Calculated properties

trigonal PrLi3Sb2 (space group P-3m1) by r²SCAN => CIELAB lightness L* 69, a* value 4, colour coordinate b* -1, chroma C* 4